Simulation summary

When RuIn2 in Fddd is calculated with r2SCAN+rVV10, the E_f is -0.05 eV/atom.

When K5(O2)Br3 in C2/m is calculated with r2SCAN+rVV10, the E_f is -1.64 eV/atom.